Simulation summary

Q: What does PET-MAD corrected by r2SCAN, by classical dynamics give for Tl2Sr3Pb2F12 [C2/m] (element: F, temperature: 800, vacancies: 0)?
A: The log10 of F's tracer diffusion coefficient (or its upper limit) at 800 K in the perfect crystal, in dynamics under a potential corrected by DFT is -5.51 cm²/s and the log ionic conductivity of F (or its upper limit) at 800 K in the perfect crystal is -0.45 log₁₀ of S/cm.